Relaxed structures from a DFT study of S on As's site at the As core of the 90° Shockley partial in AlAs (F-43m)

They can include metastable forms and reference structures, such as a clean host or a free molecule. Learned potentials proposed many of the starting structures, and made any amorphous part.

The defect in the dipole's cell (Al288As287S, charge +1), relaxed in r2SCAN:
576
Lattice="19.6482 -19.728 0.0167 22.0094 19.728 -0.0284 0 0 16.0645" pbc="T T T"
Al 22.735 -16.024 0.013
As 15.678 -13.56 0.012
As 22.633 -13.562 0.008
Al 18.008 -12.733 0.011
As 10.991 -10.264 0.024
As 17.979 -10.27 0.008
Al 20.302 -9.45 0.005
As 20.343 -6.987 0.005
As 27.226 -7.006 0.001
Al 22.66 -6.161 0.001
Al 29.53 -6.233 0.01
Al 8.613 -6.122 0.018
As 29.624 -3.762 0.041
As 36.251 -3.81 -0.002
As 8.517 -3.667 0.018
As 22.797 -3.696 -0.002
Al 3.813 -2.862 0.011
Al 18.215 -2.868 -0.001
Al 1.099 0.418 0.015
Al 7.93 0.402 0.039
As 35.472 2.818 0.022
As 21.198 2.877 -0.006
Al 23.524 3.717 -0.008
Al 37.8 3.707 -0.009
Al 16.688 3.756 -0.002
As 30.653 6.119 0.04
As 16.754 6.201 0.006
As 23.637 6.174 -0.001
Al 19.052 6.998 0
Al 25.965 6.992 0.005
Al 32.99 6.977 0.006
As 12.154 9.421 -0.014
As 19.069 9.452 0.005
As 26.001 9.455 0.001
Al 14.453 10.209 0.032
Al 21.37 10.281 -0.004
Al 28.328 10.283 0.013
As 21.325 12.741 -0.009
As 28.3 12.747 -0.005
Al 16.735 13.468 -0.004
Al 23.634 13.569 -0.011
As 23.507 16.027 -0.022
Al 18.874 16.829 -0.011
As 3.433 -0.416 0.072
Al 30.63 3.641 0.099
As 14.434 12.676 0.065
Al 31.927 -3.03 0.231
Al 13.979 0.614 0.25
As 32.464 -0.645 0.772
Al 11.653 0.604 1.36
As 34.753 -0.637 1.778
As 12.261 -3.575 1.858
As 28.843 -0.465 1.939
Al 24.373 0.432 1.934
As 10.97 2.931 1.92
As 16.978 -16.843 2.017
Al 19.295 -16.012 2.02
As 19.174 -13.557 2.017
As 26.07 -13.521 1.99
Al 14.482 -12.756 2.021
Al 21.488 -12.736 2.014
As 14.477 -10.276 2.015
As 21.452 -10.277 2.011
As 28.347 -10.266 1.995
Al 23.759 -9.451 2.01
Al 30.664 -9.523 2.007
Al 9.831 -9.395 2.036
Al 16.816 -9.445 2.017
As 30.652 -7.065 2.012
As 16.859 -6.977 2.021
As 23.79 -6.991 2.008
As 9.844 -6.904 2.024
Al 19.197 -6.158 2.014
Al 26.096 -6.188 2.004
Al 12.195 -6.058 1.953
As 5.028 -3.669 2.027
As 19.336 -3.695 2.018
As 26.197 -3.723 1.999
Al 35.141 -3.055 2.016
Al 21.674 -2.859 2.003
Al 28.489 -2.918 2.009
Al 14.705 -2.816 1.985
As 22.027 -0.408 1.986
Al 17.548 0.409 2.032
Al 39.321 0.436 1.972
As 4.228 2.872 2
As 17.77 2.871 2.006
As 24.696 2.88 1.992
Al 34.2 3.594 2.025
Al 20.071 3.704 2.008
Al 27.057 3.688 2.002
Al 6.493 3.756 1.963
Al 13.235 3.791 1.97
As 34.15 6.086 2.005
As 13.296 6.23 2.004
As 20.18 6.164 2.009
As 27.142 6.154 2.009
Al 8.719 7.013 1.956
Al 15.603 6.983 2.014
Al 22.488 7 2.008
As 15.613 9.433 2.031
As 22.523 9.462 2.007
As 29.517 9.451 2.022
Al 17.913 10.242 2.014
Al 24.841 10.292 2.008
As 17.873 12.7 2.015
As 24.811 12.756 2.001
Al 20.165 13.543 2.002
Al 27.133 13.596 2.005
As 20.031 16.002 1.988
Al 22.323 16.851 1.984
As 21.984 19.304 1.987
Al 32.941 -6.322 2.102
Al 7.357 -2.791 2.06
As 15.274 -0.421 2.063
Al 4.644 0.425 2.055
Al 29.487 6.967 2.051
S 32.902 -3.879 2.232
As 7.021 -0.343 2.179
As 31.767 2.783 2.152
Al 31.063 0.428 2.477
As 11.796 -0.388 3.676
Al 11.204 -2.759 3.928
As 38.11 -0.425 3.92
Al 27.698 0.424 3.899
Al 35.747 0.427 3.911
Al 9.866 3.781 3.949
As 20.443 -16.851 4.025
Al 22.747 -16.024 4.027
As 15.679 -13.563 4.024
As 22.631 -13.567 4.021
Al 18.008 -12.737 4.023
Al 24.93 -12.745 4.014
As 10.993 -10.273 4.036
As 17.982 -10.276 4.021
As 24.887 -10.291 4.014
Al 20.304 -9.454 4.019
Al 27.19 -9.5 4.008
Al 13.319 -9.397 4.015
As 27.188 -7.055 4.012
As 20.346 -6.993 4.017
As 13.34 -6.909 3.994
Al 29.5 -6.354 4.029
Al 22.66 -6.162 4.014
Al 15.701 -6.121 4.027
Al 8.687 -6.004 4.035
As 29.515 -3.928 3.974
As 36.248 -3.785 4.042
As 15.807 -3.654 4.036
As 22.793 -3.702 4.01
As 8.714 -3.489 4.039
Al 3.792 -2.872 4.025
Al 18.189 -2.851 4.023
Al 25.106 -2.876 4.005
As 3.44 -0.42 4.017
As 25.404 -0.421 3.977
Al 1.123 0.424 3.999
Al 14.093 0.39 4.038
Al 20.922 0.423 4.027
As 28.214 2.843 4.032
As 14.326 2.864 3.964
As 21.212 2.876 4.012
As 35.452 2.863 4.012
As 7.564 3.014 3.997
Al 16.622 3.686 4.006
Al 23.537 3.713 4.004
Al 37.8 3.707 3.99
As 16.722 6.148 4.019
As 9.858 6.23 3.959
As 23.651 6.177 4.011
Al 12.155 7.01 4.006
Al 19.026 6.968 4.015
Al 25.978 7.005 4.015
Al 32.992 6.966 4.021
As 19.056 9.427 4.019
As 12.148 9.454 4.016
As 26.024 9.476 4.013
Al 14.456 10.214 4.033
Al 21.358 10.266 4.015
Al 28.356 10.324 4.022
As 21.316 12.728 4.01
As 28.362 12.81 4.008
Al 16.734 13.485 4.03
Al 23.624 13.559 4.006
As 23.492 16.016 3.993
Al 18.862 16.85 3.972
As 18.583 -0.408 4.079
Al 30.62 3.632 4.15
As 30.65 6.111 4.082
As 14.442 12.674 4.078
Al 31.689 -3.031 4.293
Al 8.045 0.613 4.271
As 31.206 -0.609 4.791
Al 10.367 0.601 5.382
As 28.887 -0.621 5.771
As 34.813 -0.476 5.942
Al 39.302 0.425 5.942
As 10.98 2.936 5.936
As 16.957 -16.851 6.027
Al 19.282 -16.023 6.032
As 19.166 -13.564 6.033
As 26.062 -13.526 6.037
Al 14.516 -12.717 6.033
Al 21.482 -12.745 6.031
As 21.445 -10.284 6.028
As 28.336 -10.28 6.018
As 14.494 -10.249 6.02
Al 23.752 -9.461 6.021
Al 30.644 -9.515 6.046
Al 9.832 -9.399 6.044
Al 16.829 -9.437 6.027
As 16.872 -6.976 6.021
As 23.778 -7.005 6.023
As 9.843 -6.908 6.039
Al 19.206 -6.158 6.024
Al 26.086 -6.218 6.024
Al 12.192 -6.058 6.023
As 26.18 -3.765 6.011
As 5.005 -3.7 6.024
As 19.346 -3.7 6.02
As 12.252 -3.571 6.023
Al 28.488 -3.041 5.995
Al 21.682 -2.864 6.021
Al 7.321 -2.808 6.03
As 22.043 -0.417 6.027
Al 24.356 0.444 6.004
As 4.216 2.875 6.026
As 17.746 2.867 6.019
As 24.682 2.89 6.019
Al 13.267 3.723 5.979
Al 20.06 3.693 6.016
Al 27.031 3.71 6.02
Al 6.49 3.752 6.031
As 13.29 6.179 6
As 20.173 6.156 6.022
As 27.134 6.171 6.029
As 34.198 6.164 6.028
Al 8.715 6.999 5.98
Al 15.589 6.976 6.024
Al 22.485 6.989 6.019
As 15.602 9.433 6.042
As 22.519 9.452 6.021
As 29.513 9.465 6.037
Al 17.908 10.232 6.026
Al 24.837 10.278 6.02
As 17.876 12.686 6.029
As 24.8 12.74 6.013
Al 20.159 13.553 6.013
Al 27.122 13.573 6.011
As 20.017 16.016 5.988
Al 22.316 16.857 5.994
As 21.999 19.316 5.974
As 30.638 -7.071 6.056
Al 32.934 -6.311 6.113
Al 35.139 -2.932 6.05
Al 14.667 -2.793 6.063
As 6.747 -0.41 6.103
Al 4.474 0.413 6.063
Al 17.38 0.419 6.072
Al 34.275 3.703 6.057
Al 29.476 6.988 6.067
As 32.926 -3.865 6.173
As 14.996 -0.347 6.185
As 31.942 2.836 6.175
Al 32.605 0.466 6.498
As 10.22 -0.405 7.681
Al 10.838 -2.785 7.937
As 25.568 -0.419 7.949
Al 27.944 0.424 7.917
Al 35.969 0.408 7.904
As 20.431 -16.854 8.043
Al 22.733 -16.025 8.045
As 15.681 -13.554 8.044
As 22.631 -13.563 8.04
Al 18.01 -12.73 8.043
Al 24.922 -12.704 8.031
As 17.98 -10.268 8.04
As 24.896 -10.253 8.031
Al 27.206 -9.464 8.026
Al 13.328 -9.423 8.033
Al 20.304 -9.449 8.037
As 13.37 -6.951 8.009
As 20.345 -6.986 8.037
As 27.228 -7.006 8.034
Al 22.663 -6.161 8.033
Al 15.721 -6.145 8.032
As 29.61 -3.753 8.046
As 36.277 -3.8 8.03
As 15.857 -3.689 8.028
As 22.807 -3.696 8.027
Al 3.809 -2.863 8.04
Al 18.217 -2.867 8.033
Al 25.129 -2.867 8.017
As 18.586 -0.424 8.026
As 38.265 -0.433 7.98
Al 1.098 0.418 8.047
Al 20.903 0.425 8.014
As 35.473 2.837 8.048
As 7.627 2.876 8.011
As 21.199 2.877 8.027
As 28.246 2.861 8.005
As 14.404 3.015 8.014
Al 23.525 3.716 8.026
Al 37.802 3.715 8.022
Al 9.883 3.761 7.951
Al 16.686 3.76 8.028
As 9.853 6.207 7.982
As 16.751 6.205 8.034
As 23.637 6.174 8.032
Al 12.159 6.974 8.01
Al 19.049 7.001 8.032
Al 25.966 6.992 8.039
Al 32.991 6.978 8.04
As 12.153 9.417 8.021
As 19.066 9.455 8.037
As 26.001 9.454 8.034
Al 21.367 10.283 8.028
Al 28.329 10.282 8.046
As 21.321 12.744 8.023
As 28.3 12.746 8.028
Al 16.72 13.479 8.03
Al 23.63 13.57 8.02
As 23.502 16.028 8.005
Al 18.885 16.832 8.012
As 10.992 -10.263 8.056
Al 29.533 -6.224 8.058
Al 8.612 -6.123 8.051
As 8.517 -3.667 8.051
As 3.432 -0.417 8.103
Al 7.929 0.401 8.071
Al 30.634 3.64 8.135
As 30.654 6.119 8.073
Al 14.452 10.212 8.058
As 14.428 12.664 8.104
Al 31.918 -3.012 8.255
Al 13.978 0.614 8.282
As 32.478 -0.61 8.777
Al 11.652 0.603 9.392
As 34.777 -0.615 9.791
As 12.261 -3.575 9.891
As 16.975 -16.841 10.049
As 19.174 -13.556 10.049
As 26.063 -13.528 10.022
Al 21.487 -12.737 10.046
As 14.478 -10.275 10.047
As 21.452 -10.277 10.043
As 28.335 -10.282 10.028
Al 23.758 -9.451 10.043
Al 30.648 -9.535 10.04
Al 16.817 -9.444 10.05
As 30.642 -7.097 10.046
As 23.79 -6.992 10.04
Al 19.199 -6.158 10.046
Al 26.096 -6.189 10.038
Al 12.195 -6.058 9.986
As 19.342 -3.695 10.05
As 26.204 -3.725 10.031
Al 21.683 -2.861 10.034
Al 28.506 -2.933 10.048
Al 14.706 -2.815 10.018
As 28.854 -0.475 9.976
As 22.03 -0.41 10.017
Al 24.377 0.429 9.965
Al 39.321 0.437 10.007
As 4.224 2.868 10.032
As 10.969 2.93 9.952
As 17.768 2.874 10.037
As 24.698 2.878 10.023
Al 20.07 3.706 10.039
Al 27.06 3.684 10.035
Al 6.489 3.751 9.995
Al 13.234 3.79 10.002
As 34.151 6.087 10.039
As 13.295 6.228 10.036
As 20.178 6.166 10.04
As 27.144 6.152 10.042
Al 8.712 7.003 9.989
Al 15.602 6.984 10.045
Al 22.486 7.001 10.04
As 22.521 9.464 10.039
Al 17.907 10.249 10.046
Al 24.839 10.293 10.04
As 17.866 12.705 10.047
As 24.808 12.757 10.032
Al 20.157 13.547 10.034
Al 27.131 13.596 10.037
As 20.034 16.006 10.021
Al 22.324 16.85 10.016
As 21.985 19.304 10.02
Al 19.292 -16.013 10.052
Al 14.482 -12.755 10.054
Al 9.831 -9.396 10.069
As 16.861 -6.976 10.053
As 9.844 -6.905 10.056
As 5.024 -3.669 10.058
Al 35.149 -3.045 10.053
Al 7.354 -2.792 10.092
As 15.274 -0.42 10.095
Al 4.641 0.422 10.088
Al 17.547 0.412 10.063
Al 34.199 3.594 10.059
Al 29.488 6.965 10.085
As 15.611 9.431 10.061
As 29.517 9.449 10.055
Al 32.928 -6.312 10.152
As 7.02 -0.344 10.211
As 31.767 2.785 10.19
As 32.891 -3.873 10.294
Al 31.079 0.419 10.508
As 11.796 -0.388 11.708
Al 27.701 0.418 11.93
Al 35.737 0.423 11.928
Al 24.927 -12.747 12.047
As 24.883 -10.294 12.047
Al 27.185 -9.503 12.039
Al 13.319 -9.398 12.048
As 27.183 -7.06 12.046
As 20.347 -6.993 12.049
As 13.341 -6.909 12.026
Al 29.494 -6.35 12.05
Al 22.661 -6.163 12.046
As 29.495 -3.928 12.04
As 22.799 -3.703 12.044
Al 25.116 -2.88 12.04
Al 11.204 -2.759 11.96
As 25.406 -0.423 12.008
As 38.109 -0.424 11.954
Al 1.121 0.423 12.033
As 14.325 2.864 11.996
As 21.212 2.876 12.042
As 35.451 2.861 12.048
As 7.563 3.011 12.029
Al 16.621 3.687 12.038
Al 23.538 3.713 12.034
Al 37.797 3.705 12.024
Al 9.865 3.778 11.981
As 9.856 6.225 11.991
As 23.65 6.177 12.042
Al 12.153 7.006 12.039
Al 19.024 6.97 12.047
Al 25.978 7.005 12.045
As 12.148 9.447 12.047
As 19.053 9.429 12.049
As 26.024 9.477 12.044
Al 21.355 10.268 12.047
As 21.314 12.73 12.041
As 28.361 12.81 12.04
Al 23.621 13.559 12.038
As 23.489 16.017 12.029
Al 18.88 16.852 12.019
As 20.44 -16.852 12.058
Al 22.744 -16.025 12.06
As 15.678 -13.564 12.057
As 22.628 -13.569 12.054
Al 18.008 -12.737 12.055
As 10.994 -10.275 12.07
As 17.982 -10.276 12.053
Al 20.304 -9.455 12.051
Al 15.701 -6.121 12.058
Al 8.686 -6.005 12.067
As 36.282 -3.777 12.08
As 15.808 -3.654 12.067
As 8.713 -3.489 12.071
Al 3.789 -2.872 12.059
Al 18.191 -2.851 12.053
As 3.439 -0.421 12.051
As 18.583 -0.408 12.11
Al 14.093 0.39 12.07
Al 20.923 0.422 12.057
As 28.214 2.839 12.066
As 16.72 6.15 12.052
As 30.651 6.107 12.118
Al 32.993 6.963 12.055
Al 14.46 10.199 12.076
Al 28.355 10.324 12.054
As 14.448 12.639 12.116
Al 16.722 13.493 12.062
Al 30.62 3.627 12.187
Al 31.698 -3.047 12.304
Al 8.044 0.611 12.304
As 31.187 -0.631 12.831
Al 10.367 0.6 13.415
As 28.878 -0.62 13.813
As 28.336 -10.282 14.048
Al 28.484 -3.039 14.039
As 34.803 -0.485 13.97
Al 24.354 0.444 14.033
Al 39.297 0.422 13.972
As 10.979 2.935 13.969
Al 13.267 3.722 14.013
Al 20.06 3.693 14.046
Al 27.029 3.711 14.049
As 13.29 6.178 14.033
Al 8.715 6.998 14.011
Al 22.484 6.989 14.049
As 24.8 12.74 14.044
Al 20.161 13.551 14.048
Al 27.121 13.573 14.043
As 20.022 16.015 14.037
Al 22.319 16.857 14.036
As 21.996 19.315 14.009
As 16.956 -16.853 14.062
Al 19.281 -16.024 14.065
As 19.165 -13.565 14.066
As 26.061 -13.527 14.069
Al 14.514 -12.721 14.066
Al 21.481 -12.745 14.064
As 14.493 -10.252 14.053
As 21.444 -10.285 14.062
Al 23.751 -9.461 14.053
Al 30.643 -9.517 14.071
Al 9.831 -9.399 14.075
Al 16.828 -9.438 14.06
As 30.637 -7.074 14.079
As 16.871 -6.977 14.053
As 23.776 -7.005 14.057
As 9.843 -6.908 14.071
Al 32.935 -6.316 14.127
Al 19.206 -6.159 14.056
Al 26.083 -6.217 14.054
Al 12.192 -6.059 14.055
As 26.176 -3.763 14.061
As 5.005 -3.7 14.057
As 19.345 -3.701 14.051
As 12.252 -3.572 14.055
Al 21.681 -2.864 14.051
Al 35.127 -2.944 14.063
Al 7.321 -2.808 14.062
Al 14.667 -2.793 14.094
As 6.747 -0.41 14.136
As 22.042 -0.417 14.058
Al 4.474 0.413 14.096
Al 17.38 0.418 14.103
As 4.216 2.874 14.058
As 17.746 2.867 14.051
As 24.68 2.89 14.05
Al 34.274 3.692 14.093
Al 6.49 3.751 14.063
As 20.173 6.156 14.053
As 27.133 6.172 14.06
As 34.197 6.156 14.063
Al 15.591 6.97 14.063
Al 29.475 6.989 14.098
As 15.606 9.424 14.085
As 22.519 9.452 14.052
As 29.512 9.466 14.069
Al 17.909 10.231 14.059
Al 24.837 10.279 14.051
As 17.878 12.685 14.056
As 32.916 -3.874 14.242
As 14.996 -0.347 14.217
As 31.943 2.82 14.217
Al 32.587 0.439 14.52
As 10.221 -0.405 15.714
Al 27.933 0.432 15.942
Al 35.958 0.384 15.934
As 13.37 -6.952 16.041
Al 10.839 -2.785 15.969
As 25.56 -0.415 15.983
As 38.258 -0.438 16.014
Al 20.902 0.425 16.045
As 7.628 2.878 16.043
As 28.241 2.867 16.037
As 14.405 3.014 16.047
Al 9.884 3.763 15.983
As 9.854 6.21 16.014
Al 12.16 6.975 16.042
As 20.433 -16.854 16.075
Al 24.923 -12.704 16.063
As 24.898 -10.252 16.064
Al 27.208 -9.464 16.055
Al 13.327 -9.424 16.065
Al 15.72 -6.146 16.064
As 15.856 -3.69 16.059
Al 25.115 -2.861 16.053
As 18.586 -0.425 16.058
